Computed values

1. rutile tin(IV) oxide in #136, nickel interstitial: HSE06 (remark: this charge state isn't settled) shortest Ni–O bond length, q = +3 1.79 Å, shortest Ni–O bond length, q = +2 1.91 Å
2. nitrogen vacancy in a stack of a-ZrO₂ between two TiN(001) electrodes, depth in electrode 4.2 Å (from interface 1), coordination 6 Ti, sheet density 8.6×10¹³ cm⁻²: LAK (remark: one site in one model; the oxide holds a little charge at the Fermi level; only its sign was checked against measurements) change in electron barrier height, ΔΦB,n (positive = higher EWF) -0.03 eV